Computed values

Crystal  System  Functional  Remark  Result
amorphous SiO2 with 4.1 OH per nm²  reaction O-H* + Al(iBu)3 → O-Al(iBu)2* + isobutane (Al(iBu)3 = triisobutylaluminium), 1.45 nm² cell, gas at 10 Pa  transition-state theory on r²SCAN+rVV10  this method missed its lab check on sticking probabilities; one patch of a glass that a learned potential made; the adsorbed and transition states count from slightly different forms of the surface; the reference surface relaxed to a lower form; the slab has a lower form  log10 of the net rate per site in s⁻¹, ignoring competing reactions (150 °C) 4.3; log10 of the net rate per site in s⁻¹, ignoring competing reactions (250 °C) 4.2; log10 of the net rate per site in s⁻¹, ignoring competing reactions (350 °C) 4.2; log10 of the net rate per site in s⁻¹, ignoring competing reactions (450 °C) 3.9
pristine Cu(111)  reaction Hf(NMe2)4 → C8H23HfN4* + H* (by C-H scission; Hf(NMe2)4 = tetrakis(dimethylamido)hafnium) at a full inhibitor layer of benzotriazole (bound by benzotriazole → C6H4N3* + ½ H2; 4.7 per nm²), at a gas pressure of 10 Pa, in a 1.48 nm² simulation cell  transition-state theory on r²SCAN+rVV10  not checked against measurements; a surface atom is drawn up, over an unknown barrier; from a constrained structure, not a true saddle; the final products' energy is unknown; with estimated vibrations  log10 of the net rate per site in s⁻¹, ignoring competing reactions (150 °C) -44.5; log10 of the net rate per site in s⁻¹, ignoring competing reactions (250 °C) -37.0; log10 of the net rate per site in s⁻¹, ignoring competing reactions (350 °C) -31.9
a-Al2O3 with a surface OH coverage of 7.2 per nm²  reaction O-H* + Ru(EtCp)(NC4H4) → O-Ru(EtCp)* + pyrrole (Ru(EtCp)(NC4H4) = (ethylcyclopentadienyl)(pyrrolyl)ruthenium), at a gas pressure of 10 Pa, in a 1.11 nm² simulation cell  transition-state theory on ωB97M-V//r²SCAN+rVV10  r2SCAN+rVV10 missed its lab check on sticking probabilities; a lower path may exist; one patch of a glass that a learned potential made; the slab has a lower form  log10 of the net rate per site in s⁻¹, ignoring competing reactions (150 °C) -10.7; log10 of the net rate per site in s⁻¹, ignoring competing reactions (250 °C) -6.0; log10 of the net rate per site in s⁻¹, ignoring competing reactions (350 °C) -2.8; log10 of the net rate per site in s⁻¹, ignoring competing reactions (450 °C) -1.8
a-Si3N4 with an areal density of 4.3 per nm² for NH2 and 4.3 per nm² for NH  reaction N-H* + Ru(EtCp)2 → N-Ru(EtCp)* + EtCpH (Ru(EtCp)2 = bis(ethylcyclopentadienyl)ruthenium) at a full inhibitor layer of acetic acid (bound by AcOH + NH2* → C2H3O2* + NH3; 4.3 per nm²), less one molecule per cell,, at a gas pressure of 10 Pa, in a 1.16 nm² simulation cell  transition-state theory on HSE06-D3(BJ)//r²SCAN+rVV10  not checked against measurements; a spectator ligand has slipped on or left its metal; an unconfirmed saddle; its edge-sharing tetrahedra may be unusually reactive; one patch of a glass that a learned potential made; the separated products may be too high; the slab has a lower form; with estimated vibrations  log10 of the net rate per site in s⁻¹, ignoring competing reactions (150 °C) -30.5; log10 of the net rate per site in s⁻¹, ignoring competing reactions (250 °C) -24.9; log10 of the net rate per site in s⁻¹, ignoring competing reactions (350 °C) -21.2
a-HfO2 with a surface OH coverage of 6.7 per nm²  reaction O-[C4H12NSi]* + HfCp(NMe2)3 → O-Hf(C5H5)(NMe2)2* + [C4H12NSi]NMe2 (HfCp(NMe2)3 = (cyclopentadienyl)tris(dimethylamido)hafnium) at a full inhibitor layer of bis(dimethylamino)dimethylsilane (bound by SiMe2(NMe2)2 + H* → SiC4H12N* + C2H7N; 1.7 per nm²), less one molecule per cell,, at a gas pressure of 10 Pa, in a 1.19 nm² simulation cell  transition-state theory on rev-vdW-DF2//r²SCAN+rVV10  not checked against measurements; from a constrained structure, not a true saddle; one patch of a glass that a learned potential made; with estimated vibrations  log10 of the net rate per site in s⁻¹, ignoring competing reactions (150 °C) -17.3; log10 of the net rate per site in s⁻¹, ignoring competing reactions (250 °C) -15.4; log10 of the net rate per site in s⁻¹, ignoring competing reactions (350 °C) -14.0
clean TiN(100)  reaction butanal → C4H7O* + H* (by C-H scission, with the H going to the surface's N), at a gas pressure of 10 Pa, in a 1.16 nm² simulation cell  transition-state theory on rev-vdW-DF2//r²SCAN+rVV10  this method missed its lab check on sticking probabilities; the path was followed in a higher electronic state; the product can fall back, so it assumes a further step that takes 1 s; with estimated vibrations  log10 of the net rate per site in s⁻¹, ignoring competing reactions (150 °C) -7.2; log10 of the net rate per site in s⁻¹, ignoring competing reactions (250 °C) -8.5; log10 of the net rate per site in s⁻¹, ignoring competing reactions (350 °C) -9.3; log10 of the net rate per site in s⁻¹, ignoring competing reactions (450 °C) -9.9
pristine W(110)  reaction [C3H9O3Si]* + HfCl4 → Cl* + [C3H9O3Si]HfCl3* at a full inhibitor layer of trimethoxy(phenyl)silane (bound by SiPh(OMe)3 → SiC9H13O3* + ½ H2; 1.3 per nm²), at a gas pressure of 10 Pa, in a 1.48 nm² simulation cell  transition-state theory on rev-vdW-DF2//r²SCAN+rVV10  not checked against measurements; a lower path may exist; from a constrained structure, not a true saddle; the product can fall back, so it assumes a further step that takes 1 s; the top may be a constrained point on the way into the layer; with estimated vibrations  log10 of the net rate per site in s⁻¹, ignoring competing reactions (150 °C) 2.0; log10 of the net rate per site in s⁻¹, ignoring competing reactions (250 °C) -0.2; log10 of the net rate per site in s⁻¹, ignoring competing reactions (350 °C) -2.4
pristine Ru(0001)  reaction Ru(EtCp)(NC4H4) → C11H12NRu* + H* (by C-H scission; Ru(EtCp)(NC4H4) = (ethylcyclopentadienyl)(pyrrolyl)ruthenium) at a full inhibitor layer of butanethiol (bound by BuSH → C4H9S* + ½ H2; 5.7 per nm²), at a gas pressure of 10 Pa, in a 1.57 nm² simulation cell  transition-state theory on optB88-vdW//r²SCAN+rVV10  not checked against measurements; from a constrained structure, not a true saddle; the final products' energy is unknown; the inhibitors move aside, over an unknown barrier; with estimated vibrations  log10 of the net rate per site in s⁻¹, ignoring competing reactions (150 °C) -61.3; log10 of the net rate per site in s⁻¹, ignoring competing reactions (250 °C) -49.9; log10 of the net rate per site in s⁻¹, ignoring competing reactions (350 °C) -42.1